DFT results

a single Ru adatom at a B step (with a triangular microfacet) of Ag(111) by DFT (PBEsol) (remark: the adatom is metastable, as it's lower once it enters or rearranges the surface) -> adatom energy at the step bottom relative to the terrace -1.021 eV
a single Nb adatom at a B step (with a triangular microfacet) of Pt(111) by RPBE (remark: the adatom is metastable, as it's lower once it enters or rearranges the surface) -> adatom energy at the step bottom relative to the terrace -1.002 eV
lone Ni adatom on stepped Pd(111) at the B step (triangular microfacet) by DFT (PBEsol) -> adatom energy at the step bottom relative to the terrace -0.829 eV